Simulation summary

Compound	Method	Remark	Activation enthalpy at 298 K (from separated reactants, singlet path) [kJ/mol]
Al(N(CH₃)₂)2(SiH₃) + SiH₃N(CH₃)₂ product channel of the gas-phase Al(N(CH₃)₂)3 + Si₂H₆ reaction	r²SCAN-D4//ωB97X-D3(BJ)	not checked against measurements	42.9